DFT results

transition-state theory on r2SCAN+rVV10 gives the reaction Hf(MeCp)2Me(OMe) → C14H19HfO* + H* (by C-H scission; Hf(MeCp)2Me(OMe) = methoxo(methyl)bis(methylcyclopentadienyl)hafnium) at a full inhibitor layer of bis(dimethylamino)dimethylsilane (bound by SiMe2(NMe2)2 → SiC4H12N* + C2H6N*; 1.3 per nm²) on clean W(110) (in-plane cell area 1.48 nm², pressure of the gas 10 Pa) (remark: not checked against measurements; assumes that the H is carried off; the inhibitors move aside, over an unknown barrier; with estimated vibrations) a log10 of the net rate per site in s⁻¹, ignoring competing reactions (150 °C) of -8.1, a log10 of the net rate per site in s⁻¹, ignoring competing reactions (250 °C) of -7.4 and a log10 of the net rate per site in s⁻¹, ignoring competing reactions (350 °C) of -6.8.

RPBE//r2SCAN+rVV10 predicts that the reaction Hf* + 4 F* + 3 CH3COOH(g) → Hf vacancy + HfF(CH3COO)3(g) + 3 HF(g) at a top Hf atom (originally bonded to already come out onto the surface, 6.3 Å from its site, and has 6 F) on fluorinated monoclinic HfO2(-111) surface at a F coverage of 18.3 nm⁻² (rebuilt surface structure, A_cell = 1.31 nm²) (remark: r2SCAN+rVV10 missed its lab check on which materials etch; the surface has many rebuilt forms, and lower ones may exist; the surface is metastable, as it has a lower form) has an overall reaction energy per atom removed of 1.98 eV.

r2SCAN+rVV10//rev-vdW-DF2 gives the reaction Ti(C2H5)CpCl2* + H* → TiCpCl2* + C2H6* on Al-terminated γ-TiAl(110) (remark: this method puts whole depositions too far uphill; the energy of spin polarization is rev-vdW-DF2's; the slab's lower magnetic state isn't used) a reaction energy (each species adsorbed separately) of -0.75 eV.

HSE06-D3(BJ)//r2SCAN+rVV10 predicts that gaseous GaF(OCH3)2 (remark: only r2SCAN+rVV10 has a lab check's verdict) has a dimerisation energy (per dimer, negative if bound) of -2.21 eV.

harmonic transition-state theory on rev-vdW-DF2 gives the dissociation step *CH3CH → *CH3 + *CH on the (110) facet of NiAl terminated by both Al and Ni (remark: this method missed its lab check on barriers) a log10 of the forward rate constant in s⁻¹ (200 °C) of 1.8, a log10 of the forward rate constant in s⁻¹ (300 °C) of 3.8, a log10 of the forward rate constant in s⁻¹ (400 °C) of 5.2 and a log10 of the backward rate constant in s⁻¹ (300 °C, per site at unit coverages) of 3.9.

PBE0-D3(BJ) predicts that the gas-phase reaction YCl2I → YCl2 + I has a Y-I distance to the leaving ligand in the reactant of 2.813 Å, a total Wiberg-Mayer bond order to the leaving ligand of 1.01, a relaxed force constant of the bond that breaks of 135 N/m, a Bader charge on the leaving ligand in the reactant of -0.68 e and an electronic dissociation energy to unrelaxed fragments of 399 kJ/mol.

r2SCAN-D4/SMD//B3LYP-D4 with 12 explicit outer waters predicts that the aqueous half-reaction [RuF2(OH)3(H2O)]⁻ + e⁻ ⇌ [RuF2(OH)3(H2O)]²⁻ (remark: the method's mean absolute error on like measurements is 0.30 V) has a standard reduction potential vs SHE of -0.21 V.

PBE0-D3(BJ)//ωB97X-D3(BJ) predicts that dissociative ionization of gaseous FeH(CO)2 into Fe(CO)2 + H⁺ + 2 e⁻ by electron impact (remark: not checked against measurements; the double hybrid and the other functionals disagree; a ground state's spin is unsure) has a thermochemical threshold energy at 0 K of 16.03 eV.

scalar-relativistic CCSD(T) predicts that the isolated neutral Co–Mo diatomic system (head-on impact, CM-frame energies, lowest electronic state obtained) (remark: not checked against measurements) has a distance of closest approach (at 3 eV) of 1.587 Å, a distance of closest approach (at 10 eV) of 1.410 Å, a distance of closest approach (at 30 eV) of 1.226 Å, a distance of closest approach (at 100 eV) of 1.002 Å, a distance of closest approach (at 300 eV) of 0.798 Å and a distance of closest approach (at 1000 eV) of 0.599 Å.

r2SCAN+rVV10 gives rocksalt-structured GaN with 4.17% of its cation sites taken by Ca and 4.17% by Ti (0 GPa, Ga44Ca2Ti2N48 quasirandom supercell, single configuration) (remark: this method missed its lab check) an energy relative to the wurtzite phase of 754.2 meV per formula unit.

harmonic transition-state theory on RPBE//rev-vdW-DF2 predicts that the reaction Al(CH3)2(Cp)* → Al(CH3)(Cp)* + CH3* on Al/Co-terminated CoAl(110) (remark: no saddle, as the path falls straight to the products; the reactant is unbound in this method, so this means little) has a log10 of the forward rate constant in s⁻¹ (200 °C) of 13.0, a log10 of the forward rate constant in s⁻¹ (300 °C) of 13.1 and a log10 of the forward rate constant in s⁻¹ (400 °C) of 13.1.

rev-vdW-DF2//r2SCAN+rVV10 predicts that the reaction O-H* + MoCl5 → O-MoCl4* + HCl at a full inhibitor layer of tris(dimethylamino)(methyl)silane (bound by SiMe(NMe2)3 + H* → SiC5H15N2* + C2H7N; 1.4 per nm²) on a-SiO2 slab with 4.1 surface OH per nm² (A = 1.45 nm² per cell) (remark: not checked against measurements; from a constrained structure, not a true saddle; one patch of a glass that a learned potential made; the slab has a lower form) has a transition-state energy (relative to the separated reactants) of 0.01 eV and a shift of the transition-state energy by the inhibitor (inhibited less uninhibited surface, each at its best site) of 0.32 eV.

r2SCAN (VASP) gives the Sb_Si substitutional defect at a (0001) double Shockley SF (DSSF) with (6,2) stacking in CSi [P63mc] (4H, Zhdanov symbol read toward the Si-face, q = +1, referenced to its hexagonal site in bulk on the low-energy side of the polar stacking fault) (remark: not checked against measurements; uncertain by about 0.01 eV from the potential step across the fault) a site energy (0.9 Å from the fault's middle towards the anion face, in cubic stacking) of 0.121 eV, a site energy (1.6 Å from the fault's middle towards the cation face, in cubic stacking) of 0.186 eV, a site energy (3.5 Å from the fault's middle towards the anion face, in cubic stacking) of 0.053 eV, a site energy (4.1 Å from the fault's middle towards the cation face, in cubic stacking) of 0.256 eV and a site energy (14.2 Å from the fault's middle towards the cation face, in cubic stacking) of 0.284 eV.

HSE06 on r2SCAN geometries predicts that an O atom (bonded to 3 In; 3.79 Å from the defect) at an O vacancy (charge 0; the missing O was bonded to 1 In and 2 Zn; nearest metals In at 1.7 Å, Zn at 1.7 Å, Zn at 2.9 Å, Ga at 3.1 Å and Ga at 3.3 Å) in amorphous InGaZnO4 of low density (5.24 g/cm³) (remark: such values missed their lab check; a learned potential made the glass) has a quadrupole coupling C_Q of ¹⁷O of 5.07 MHz.

transition-state theory on optB88-vdW//r2SCAN+rVV10 gives the reaction MoO2Br2 → MoO2Br2* (between the inhibitors) at a full inhibitor layer of bis(dimethylamino)dimethylsilane (bound by SiMe2(NMe2)2 → SiC6H17N2* + ½ H2; 2.0 per nm²) on clean Mo(110) (in-plane cell area 1.54 nm², pressure of the gas 10 Pa) (remark: not checked against measurements; from a constrained structure, not a true saddle; the adsorbed precursor is ionized, so this holds only at about one per cell; the inhibitors move aside, over an unknown barrier; the top may be a constrained point on the way into the layer; with estimated vibrations) a log10 of the rate constant of the reaction from the adsorbed state in s⁻¹ (400 °C) of 10.1.

DFT-HSE06 predicts that an O vacancy holding one H (charge 0; as H on metal; the missing O was bonded to 1 In and 2 Ga; nearest metals In at 1.9 Å, Ga at 2.0 Å, Ga at 2.3 Å, Ga at 3.2 Å and Ga at 3.6 Å) in amorphous oxide of In and Ga in the atomic ratio 1:5 (remark: not checked against measurements; a learned potential made the glass) has an energy relative to the mean of the two neighbouring charge states (positive if this form is never stable) of 1.24 eV.

RPBE predicts that the hcp Ru(0001) / 7.3 N atoms per nm² / CsCl-type NiAl(110) junction (bottom-to-top order, commensurate at 13:7 surface unit cells, ≤1.1% strain, close-packed directions aligned) (remark: the same calculation in r2SCAN missed its lab check; an idealized interface; the parted faces rebuild; a lower structure may exist) has a work of separation (at the weakest cut) of 2.00 J/m².

DFT-r2SCAN predicts that B2 CaCd (at the r2SCAN equilibrium geometry) has a product ρλ of resistivity and mean free path (constant mean free path) of 10.6 ×10⁻¹⁶ Ω m².

DFT-r2SCAN predicts that Ru [P63/mmc] ([0001] tensile test under a steady hydrostatic tensile preload of 2 GPa, otherwise free to deform, stress and strain zeroed after preloading) has a true tensile stress (at 1% tensile strain) of 5.63 GPa, a true tensile stress (at 2.5% tensile strain) of 13.6 GPa and a true tensile stress (at 5% tensile strain) of 25.3 GPa.

r2SCAN+rVV10 predicts that the reaction [C2H6N]* + Mo(PhEt)2 → [C2H6N]Mo(PhEt)* + PhEt (Mo(PhEt)2 = bis(ethylbenzene)molybdenum) at a full inhibitor layer of bis(dimethylamino)dimethylsilane (bound by SiMe2(NMe2)2 → SiC4H12N* + C2H6N*; 1.1 per nm²), less one molecule per cell, on bare TiN(100) (1.78 nm² cell) (remark: not checked against measurements; a structure isn't fully relaxed) has a reaction energy (from the separated reactants to the adsorbed products) of -1.44 eV.

HSE06 on r2SCAN geometries (VASP) gives Se_Si at the ISF on the (111) plane in Si [Fd-3m] (charge state 0, relative to its bulk site) (remark: not checked against measurements) a site energy (0.4 Å from the fault's middle, in hexagonal stacking) of -0.181 eV and a site energy (2.8 Å from the fault's middle, in hexagonal stacking) of 0.061 eV.

DLPNO-CCSD(T)/CBS//B3LYP-D4 plus ωB97M-V/SMD solvation with no outer waters gives the conversion of aqueous [Cd(H2O)7]²⁺ to [Cd(C3H4N2)(OH)(H2O)4]⁺ with uptake of one C3H3N2⁻ and loss of 2 H2O (ligand, in any protonation state: imidazole) (remark: the same calculation in ωB97M-V/SMD missed its lab check; the method's mean absolute error on like measurements is 9.5 log units) a log10 of the binding constant at 25 °C of 12.6.

optB88-vdW//rev-vdW-DF2 gives CH2NH* → CH2N* + H* on the Ni/Si-terminated NiSi(010) surface (lattice parameters b < a < c) (remark: the same calculation in rev-vdW-DF2 missed its lab check) an activation barrier from the adsorbed reactant of 1.71 eV and an energy of the transition state relative to the gas-phase reactant of -0.73 eV.

DFT-r2SCAN predicts that an H atom (of a hydroxyl; nearest O at 0.979 and 1.99 Å; its O has Ga at 1.96 Å (which has 4 O), Ga at 2.15 Å (6 O), Ga at 2.25 Å (5 O)) at interstitial H (charge +1; as a hydroxyl; nearest metals Ga at 2.5 Å, Ga at 2.7 Å, Ga at 2.8 Å, Ga at 2.8 Å and Ga at 2.8 Å) in amorphous form of Ga2O3 (remark: such values missed their lab check, which had only other elements; a learned potential made the glass) has a quadrupole coupling C_Q of ²H of 0.254 MHz and a field-gradient asymmetry η of 0.03.